Simulation summary

organosilicate glass (SiCOH) in porous form (methyl:Si = 2:3, cell formula Si₂₇C₁₈O₄₅H₅₄), one HCl molecule, at the minimum-energy site of one simulation cell, centre 2.74 Å from the closest atom of the guest-free glass, closest contact H···O = 1.79 Å
functional: r2SCAN on r2SCAN+rVV10 geometries
remark: not checked against measurements; the glass is a bond-switching model
energy of solution from the gas phase (negative if energetically favourable): -0.27 eV

Cu (space group Fm-3m), Ni on Cu's site
functional: PBEsol on r2SCAN geometries
remark: not checked against measurements
dissolution energy of Ni, referenced to bulk Ni: -0.03 eV

SiOₓ (amorphous, x = 1.75, cell formula Si₄₀O₇₀), one H2O molecule, at the minimum-energy site of one simulation cell, centre 2.84 Å from the closest atom of the guest-free glass, closest contact H···O = 2.13 Å
functional: r2SCAN+rVV10
remark: not checked against measurements; the glass is a bond-switching model
energy of solution from the gas phase (negative if energetically favourable): -0.52 eV
zero-point correction to the dissolution energy: 0.09 eV

single interstitial Cu atom in a-Ta₅₀N₃₂O₁₈, largest-void insertion with ionic relaxation, mean of the per-site values
functional: r2SCAN meta-GGA
remark: not checked against measurements; a learned potential made the glass; the glass settled further at some sites
E_sol (ref. bulk Cu): 1.06 eV

single interstitial La atom in a-Si₂N₂O, charge state +2, E_F at midgap, averaged over the lowest-energy site of each cell
functional: r2SCAN meta-GGA
remark: not checked against measurements; a learned potential made the glass; charge or spin leaves the guest in some cells; the guest binds to a flaw of the glass in some cells; the glass settled further in some cells
E_sol (ref. bulk La): -0.77 eV
solution energy referenced to the isolated La atom: -4.69 eV

P-doped amorphous SiO2 (PSG) with eight Si atoms for every P atom (simulation cell Si₃₂P₄O₇₄), one H2 molecule, at the minimum-energy site of one simulation cell, centre 2.94 Å from the closest atom of the guest-free glass, closest contact H···O = 2.60 Å
functional: r2SCAN+rVV10
remark: not checked against measurements; the glass is a bond-switching model
energy of solution from the gas phase (negative if energetically favourable): -0.13 eV
zero-point correction to the dissolution energy: 0.06 eV

Nb (space group Im-3m), interstitial Cu
functional: optB86b-vdW on r2SCAN geometries
remark: not checked against measurements
dissolution energy of Cu, referenced to bulk Cu: 2.98 eV

scandium trialuminide (space group Pm3̄m), He at a vacancy trap on the Sc sublattice, He adjacent to 12 Al, incl. Sc vacancy formation, μ_He from He(g), μ_Sc from pure Sc
functional: RPBE on rescaled r2SCAN geometries
remark: not checked against measurements
solution energy E_sol excluding zero-point energy: 3.02 eV
E_sol incl. r2SCAN ZPE: 3.09 eV

copper dialuminide (space group I4/mcm), Ti_Al defect, chemical potentials bounded by the elemental phases or spontaneous vacancy formation, competing compounds not considered
functional: RPBE on r2SCAN geometries
remark: not checked against measurements
defect formation energy of dissolved Ti, Cu-rich chemical potentials, bulk Ti reference: -0.42 eV
defect formation energy of dissolved Ti, Al-rich chemical potentials, bulk Ti reference: -0.19 eV

OsAl (space group Pm3̄m), N at a vacancy trap on the Al sublattice, N coordination: 2 Al + 3 Os, one Os shifted from Os site to Al site, includes vacancy creation, N source: NH₃ (H₂ evolved), reference for removed Al: pure element
functional: r2SCAN+rVV10 on rescaled r2SCAN geometries
remark: not checked against measurements
solution energy E_sol excluding zero-point energy: 4.42 eV
E_sol incl. r2SCAN ZPE: 4.01 eV

single Ru impurity in OSG (SiCOH) with a CH3/Si ratio of 1, charge state +2, E_F at midgap, averaged over the lowest-energy site of each cell
functional: r2SCAN meta-GGA
remark: not checked against measurements; the glass is a bond-switching model
E_sol (ref. bulk Ru): 7.26 eV
solution energy referenced to the isolated Ru atom: 0.98 eV

NiAl (space group Pm-3m), Mo on Ni's site, rich limits set by the pure elements or spontaneous vacancies, ignoring other compounds
functional: RPBE on r2SCAN geometries
remark: not checked against measurements
defect formation energy of dissolved Mo, Ni-rich chemical potentials, bulk Mo reference: 1.78 eV
defect formation energy of dissolved Mo, Al-rich chemical potentials, bulk Mo reference: 0.74 eV

Zr (space group P63/mmc), Si on Zr's site
functional: optB86b-vdW on r2SCAN geometries
remark: not checked against measurements
dissolution energy of Si, referenced to bulk Si: -1.07 eV

palladium silicide (space group P6̄2m), O at a vacancy trap on the Pd sublattice, lowest-energy V_Pd site, O neighbors: 2 Si, incl. E_f(V_Pd), μ_O from O₂(g), μ_Pd from pure Pd
functional: r2SCAN+rVV10 on rescaled r2SCAN geometries
remark: not checked against measurements; the whole cell distorts, so it may depend much on the cell's size
solution energy E_sol excluding zero-point energy: -0.06 eV
E_sol incl. r2SCAN ZPE: -0.04 eV

single interstitial Re atom in a-Ta₃₆Si₁₄N₅₀, largest-void insertion with ionic relaxation, mean of the per-site values
functional: RPBE on r2SCAN geometries
remark: not checked against measurements; a learned potential made the glass; the glass settled further at some sites
E_sol (ref. bulk Re): 1.02 eV

ruthenium monosilicide (space group Pm3̄m), H at a vacancy trap on the Si sublattice, H with 2 Ru and 2 Si neighbors, including Si vacancy formation, chemical potentials from gaseous H₂ for H and the pure element for Si
functional: PBEsol on rescaled r2SCAN geometries
remark: not checked against measurements
solution energy E_sol excluding zero-point energy: 1.25 eV
E_sol incl. r2SCAN ZPE: 1.30 eV

molybdenum mononitride (space group Pnma), Cu_N defect
functional: r2SCAN meta-GGA
remark: not checked against measurements; the perfect host can distort, which makes this less sure
dissolution energy of Cu with bulk Cu and N₂ as reference states: 5.06 eV

tantalum carbide (space group Fm3̄m), Tiᵢ defect
functional: PBEsol on r2SCAN geometries
remark: not checked against measurements
dissolution energy of Ti, referenced to bulk Ti: 9.00 eV

an extra Ir atom in amorphous W50Si20N30, relaxed from the largest voids, mean over sites
functional: PBEsol on r2SCAN geometries
remark: not checked against measurements; a learned potential made the glass
E_sol (ref. bulk Ir): 0.15 eV

a-SiBCN containing 8 at.% H (Si₂₈B₂₄N₅₄C₈H₁₀ cell), one N2 molecule, at the minimum-energy site of one simulation cell, centre 3.09 Å from the closest atom of the guest-free glass, closest contact N···H = 2.66 Å
functional: r2SCAN+rVV10
remark: not checked against measurements; the glass is a bond-switching model; bonds of the glass change; for the intact gas, which may also react with the glass; counted from a lower form of the glass
energy of solution from the gas phase (negative if energetically favourable): -0.33 eV
zero-point correction to the dissolution energy: 0.03 eV

organosilicate glass (SiCOH) with 25% of its bridges as Si-CH₂-Si (Si₃₂C₁₆O₄₈H₃₂ model), one Xe atom, at the minimum-energy site of one simulation cell, centre 2.97 Å from the closest atom of the guest-free glass, closest contact Xe···H = 3.07 Å
functional: PBE0-D3(BJ) on r2SCAN+rVV10 geometries
remark: not checked against measurements; the glass is a bond-switching model
energy of solution from the gas phase (negative if energetically favourable): -0.40 eV

molybdenum disilicide (space group I4/mmm), Auᵢ defect
functional: r2SCAN meta-GGA
remark: not checked against measurements; may not be converged with the cell's size
dissolution energy of Au, referenced to bulk Au: 5.92 eV

single interstitial Mo atom in a-Si₄O₅N₂, net charge 0, mean of per-cell minimum-energy sites
functional: r2SCAN meta-GGA
remark: not checked against measurements; a learned potential made the glass
E_sol (ref. bulk Mo): 2.89 eV
solution energy referenced to the isolated Mo atom: -2.72 eV

WSi2 (space group I4/mmm), Al on Si's site
functional: RPBE on r2SCAN geometries
remark: not checked against measurements; may not be converged with the cell's size
solution energy of Al relative to bulk Al and bulk Si: -0.07 eV

densified a-SiO₂, one NO molecule, at the minimum-energy site of one simulation cell, centre 2.82 Å from the closest atom of the guest-free glass, closest contact N···O = 2.65 Å
functional: rev-vdW-DF2 on r2SCAN+rVV10 geometries
remark: not checked against measurements; the glass is a bond-switching model; the search can miss sites where the gas takes an electron or reacts
energy of solution from the gas phase (negative if energetically favourable): -0.09 eV

single interstitial Mo atom in a-SiO₂, charge state +3, E_F at midgap, averaged over the lowest-energy site of each cell
functional: HSE06 on r2SCAN geometries
remark: not checked against measurements; a learned potential made the glass
solution energy referenced to the isolated Mo atom: 1.97 eV

ruthenium aluminide (space group Pm3̄m), Pd_Ru defect
functional: r2SCAN meta-GGA
remark: not checked against measurements
solution energy of Pd relative to bulk Pd and bulk Ru: -0.97 eV

a-SiN:H with 20 at.% H (Si₄₄N₆₂H₂₆ model), one H2O molecule, at the minimum-energy site of one simulation cell, centre 2.04 Å from the closest atom of the guest-free glass, closest contact O···H = 1.95 Å
functional: r2SCAN+rVV10
remark: not checked against measurements; the glass is a bond-switching model; for the intact gas, which may also react with the glass
energy of solution from the gas phase (negative if energetically favourable): -0.71 eV
zero-point correction to the dissolution energy: 0.08 eV

an extra Mo atom in amorphous Hf41Si11N48, relaxed from the largest voids, mean over sites
functional: r2SCAN meta-GGA
remark: not checked against measurements; a learned potential made the glass
E_sol (ref. bulk Mo): 1.34 eV

tungsten mononitride (space group Pm3̄m), Coᵢ defect
functional: optB86b-vdW on r2SCAN geometries
remark: not checked against measurements
dissolution energy of Co, referenced to bulk Co: 0.96 eV

dititanium nitride (space group P4₂/mnm), Oᵢ defect, lowest-energy site, O coordinated by 6 Ti and 2 N, relative to gas-phase O₂
functional: RPBE on rescaled r2SCAN geometries
remark: not checked against measurements
solution energy E_sol excluding zero-point energy: -3.47 eV
E_sol incl. r2SCAN ZPE: -3.44 eV

Ti₂AlC (space group P6₃/mmc), Ruᵢ defect
functional: RPBE on r2SCAN geometries
remark: not checked against measurements
dissolution energy of Ru, referenced to bulk Ru: 0.62 eV